Calculated properties

Task: estimate the HSEsol result for a V_O⁰ center (site 3 of 5) in monoclinic O3Y2 (supercell size: 30 atoms).
Answer: computed widest gap near the Fermi level 3.500 eV and computed gap between filled and empty levels 1.683 eV
When undoped O3Y2 (cubic, Ia-3) is measured, the band gap is 5.6 eV.

Q: What does DFT (PBE) give for Si2TiZr [Pmn21, No. 31]?
A: The energy of formation is -0.84 eV per atom.

Q: What does DFT (PBE) give for HgO6TeW (1 0 0) [P-421m, No. 113] (8.0 Å thick film)?
A: The computed band gap is 2.21 eV.

Q: What does DFT (PBEsol) give for a N_O center (next to 1 Si) in HfO4Si [P-6m2, No. 187] (site fraction 1/24)?
A: The lattice constant a is 5.829 Å, the lattice constant c is 9.440 Å, the mean distance from the doped site to its nearest neighbour is 1.705 Å and the change in volume per atom is 0.616 %.

Q: What does HSE06@PBE give for CGa2S (11-20) [R3m, No. 160] (8.8 Å thick film)?
A: The electron affinity is 4.03 eV.

Task: estimate the DFT (PBE) result for a V_Se⁰ center in spinel MnSc2Se4 (supercell size: 28 atoms).
Answer: mean outward shift of the defect site's first shell of neighbours 0.781 Å and largest shift of a host atom 2.006 Å

Task: estimate the DFT (PBEsol) result for a N_O center in Ba2O6TiZr [Fm-3m, No. 225] (8.33% N-doped).
Answer: net spin moment of the cell 1 μB and largest spin moment on one atom 0.800 μB

Task: estimate the DFT (PBE) result for NaNbSSe (11-20) [P-6m2, No. 187] (6.8 Å thick film).
Answer: ionization potential 3.15 eV